DFT results

Q: What does HSE06 hybrid DFT give for the Mg_i defect in orthorhombic Sb2Se3 in Pnma?
A: The Mg–Se nearest-neighbour bond length for charge +2 is 2.53 Å.